Calculated properties

Crystal, Symmetry, Method, Calculated E_g (direct) [eV]
monoclinic SnSSe, "Cc, #9", MS1, 2.021
2H-WTe2, -, evGW0@r²SCAN, 1.384